Calculated properties

barium fluoride (Fm-3m), CaF2-type, under pure shear stress on (111) along [11-2] by r²SCAN => distance between the F-F neighbours that the load stretches most (at 17.5% shear strain) 3.268 Å, distance between the F-F neighbours that the load stretches most (at 21% shear strain) 3.298 Å, distance between the F-F neighbours that the load stretches most (at 24.5% shear strain) 3.326 Å